Computed values

Crystal; Space group; Case; Theory; Remark; Result
Bi2Pb2Te5(10-10) surface; P-3m1; top layer Te (out of BiTe2), then BiTe (out of BiTe2) and Pb2Te; r2SCAN+rVV10; -; outward shift δz of outer Te atoms with respect to mid-slab -0.10 Å
Au2O(SeO3)2; Pba2; -; r2SCAN+rVV10; -; "E_exf 31.3 meV/Å^2; exfoliation energy E_exf 112 meV per atom; vacuum level difference between the two sides of the monolayer 1.79 eV; vertical distance between the top and bottom atoms of a layer 2.63 Å; repeat distance per layer in the bulk 3.98 Å"
B4Fe3O12Tb(11-23) surface; R32; top layer O, then 2 O, from the bulk band edges; DFT-HSE06; 4f levels left out; conduction band minimum below the vacuum level 4.01 eV
AlGa3N4; Pm; C_N, site at 0.88 0 0.67, multiplicity 1, Wyckoff letter a; DFT-HSE06; -; "(+1/0) donor level above the valence band 0.39 eV; (+1/0) donor level below the conduction band 3.33 eV; (0/-1) acceptor level above the valence band 1.06 eV; (0/-1) acceptor level below the conduction band 2.65 eV"
AsIn; -; Sb_In; r2SCAN+rVV10 with HSE06 band edges; further charges may be stable; "(+2/+1) double donor level above the valence band 0.42 eV; (+2/+1) double donor level below the conduction band 0.01 eV"
NbFe6Ge6; P6/mmm; neutral Ge vacancy, site 2d at 1/3 2/3 0.5, Ge-rich; DFT-r2SCAN; -; "ΔEf without atomic relaxation 1.31 eV; total magnetic moment change ΔM 0.0 Bohr magnetons"
RuAl2; Fddd; interstitial H, in the growth that favours it most; r2SCAN with HSE06 band edges; -; E_form (EF at midgap) 1.76 eV
HgP2(0001) surface; P6_3/mmc; top layer a half-occupied layer of Hg, then P; r2SCAN+rVV10; -; E_surf 0.45 J m⁻²
4H-CSi; P6_3mc; Cl_C–N_i; DFT-HSE06; Cl_C–N_i(+2) is lower with its parts further apart; "(+2/0) transition level above the valence band 1.32 eV; (+2/0) transition level below the conduction band 1.82 eV"
Ba2MgB6O12; R-3; Mg on Ba's site; r2SCAN with HSE06 band edges; -; "(+1/0) donor level above the valence band 1.53 eV; (+1/0) donor level below the conduction band 5.66 eV; (0/-1) acceptor level above the valence band 6.39 eV; (0/-1) acceptor level below the conduction band 0.81 eV; (-1/-2) double acceptor level above the valence band 6.85 eV; (-1/-2) double acceptor level below the conduction band 0.34 eV"
beta-Ga2O3; -; Nb_Ga, on the 4i (0.34, 0, 0.19) site; DFT-HSE06; further charges may be stable; 300 K emission peak width (FWHM) for capture of a VBM hole by the +1 charge state 0.69 eV
orthorhombic N2OSi2; Cmc2_1; palladium diffusing interstitially, q = 0; DFT-r2SCAN; -; migration barrier Em in the [0 0 1] direction 0.44 eV
O24P6V4Zn3(01-1) surface; P-1; top layer O, then Zn, O, 2 O, P, VO2, PO, 2 O, V, PO2, ZnO and O and, on the other side, top layer 2 O, then P, VO2, PO, 2 O, V, PO2, ZnO and O; r2SCAN+U; -; "mean E_surf 1.16 J m⁻²; offset of occupied surface levels above the VB edge 0.19 eV; unoccupied surface-state depth (Ec − Ess) 0.41 eV; directionally averaged mean tensile surface stress f 0.1 N/m"
O3SeSr; P2_1/m; La_Sr, defect formation energy minimized over growth conditions; r2SCAN with HSE06 band edges; -; E_form (EF at midgap) 0.26 eV
Mn2Te2Y5; Cmcm; -; r2SCAN+rVV10; -; average volume per atom 26.3 Å³/atom
rocksalt HgSe; -; neutral V_Hg, in the mercury-rich limit; DFT-r2SCAN; Another defect let the crystal relax to a form that is 8 meV per atom lower, so the crystal may be unstable, though in a metal so small a gain may come from the sampling of k-points; ΔEf without atomic relaxation 1.51 eV